| crystal | symmetry | system | theory | remark | result |
|---|---|---|---|---|---|
| cubic Y₂O₃ | - | Hᵢ–F(O) complex | HSE06 | - | binding energy (F(O)¹⁺ + Hᵢ¹⁺ ⇌ (F(O)–Hᵢ)²⁺, positive if bound) -0.25 eV; binding energy (F(O)¹⁺ + Hᵢ¹⁻ ⇌ (F(O)–Hᵢ)⁰, positive if bound) 0.42 eV; binding energy (F(O)⁰ + Hᵢ¹⁻ ⇌ (F(O)–Hᵢ)¹⁻, positive if bound) 0.14 eV; binding energy (F(O)¹⁻ + Hᵢ¹⁻ ⇌ (F(O)–Hᵢ)²⁻, positive if bound) -0.28 eV |
| HfO2 | Pca21 | Mg on Hf's site next to Sc on Hf's site | HSE06 | the host may rearrange around Mg_Hf–Sc_Hf(+1); the host may rearrange around Mg_Hf(+1) | binding energy (Mg(Hf)¹⁺ + Sc(Hf)⁰ ⇌ (Mg(Hf)–Sc(Hf))¹⁺, positive if bound) 0.71 eV |
| alpha-quartz SiO₂ | P3₂21, No. 154 | C(Si)–B(Si) complex | HSE06 | - | binding energy (E_F at midgap, positive if bound) -0.16 eV; binding energy (neutral pair from neutral constituents, positive if bound) 1.00 eV |
| InGaZnO₄ | P2/m, No. 10 | V(Ga)–Al(Ga) complex, ordered alloy structure | HSE06 | the host may rearrange around Al_Ga–v_Ga(0); Al_Ga–v_Ga can rearrange into a lower defect; the host may rearrange around v_Ga(0); v_Ga can rearrange into a lower defect | binding energy (Al(Ga)⁰ + V(Ga)⁰ ⇌ (Al(Ga)–V(Ga))⁰, positive if bound) 0.04 eV |
| CuAu-I ordered InGaAs₂ | - | Si(Ga)–S(As) complex, ordered alloy structure | HSE06 | - | binding energy (E_F at the VBM, positive if bound) -0.52 eV; binding energy (E_F at midgap, positive if bound) -0.52 eV; binding energy (E_F at the CBM, positive if bound) -0.52 eV; binding energy (neutral pair from neutral constituents, positive if bound) -0.52 eV |
| m-ZrO₂ | - | V(Zr)–Cl(O) complex | HSE06 | Cl_O–v_Zr(+1) can rearrange into a lower defect; the host may rearrange around Cl_O–v_Zr(+1); Cl_O–v_Zr can rearrange into a lower defect; the host may rearrange around v_Zr(0); v_Zr can rearrange into a lower defect | binding energy (Cl(O)¹⁺ + V(Zr)⁰ ⇌ (Cl(O)–V(Zr))¹⁺, positive if bound) 2.00 eV |
| Cu₂O | Pn-3m, No. 224 | Zn(Cu)–Cl(O) complex | HSE06 | Cl_O–Zn_Cu(+2) is lower with its parts further apart | binding energy (E_F at the VBM, positive if bound) -0.83 eV |
| alpha-Al₂O₃ | - | Zn(Al)–La(Al) complex | HSE06 | the host may rearrange around La_Al–Zn_Al(+2) | binding energy (La(Al)¹⁺ + Zn(Al)¹⁺ ⇌ (La(Al)–Zn(Al))²⁺, positive if bound) 0.49 eV |
| wurtzite AlN | P63mc | O on N's site next to Sc on Al's site | r2SCAN | - | binding energy (O(N)¹⁺ + Sc(Al)⁰ ⇌ (O(N)–Sc(Al))¹⁺, positive if bound) 0.35 eV; binding energy (O(N)⁰ + Sc(Al)⁰ ⇌ (O(N)–Sc(Al))⁰, positive if bound) 0.84 eV; binding energy (O(N)¹⁻ + Sc(Al)⁰ ⇌ (O(N)–Sc(Al))¹⁻, positive if bound) 0.65 eV |
| C | Fd-3m, No. 227 | Hᵢ–P(C) complex | r2SCAN | - | binding energy (P(C)¹⁺ + Hᵢ⁰ ⇌ (P(C)–Hᵢ)¹⁺, positive if bound) -0.17 eV; binding energy (P(C)¹⁺ + Hᵢ¹⁻ ⇌ (P(C)–Hᵢ)⁰, positive if bound) 1.97 eV |
| zincblende SiGe | F-43m, No. 216 | Oᵢ–Sn(Ge) complex, ordered alloy structure | r2SCAN | Sn_Ge–O_i(0) can rearrange into a lower defect; Sn_Ge(0) can rearrange into a lower defect | binding energy (Sn(Ge)⁰ + Oᵢ⁰ ⇌ (Sn(Ge)–Oᵢ)⁰, positive if bound) -0.09 eV |
| 3C-SiC | - | V(Si)–C(Si) complex | HSE06 | C_Si–v_Si can rearrange into a lower defect; v_Si can rearrange into a lower defect | binding energy (C(Si)⁰ + V(Si)⁰ ⇌ (C(Si)–V(Si))⁰, positive if bound) 0.46 eV; binding energy (C(Si)⁰ + V(Si)¹⁻ ⇌ (C(Si)–V(Si))¹⁻, positive if bound) 0.34 eV |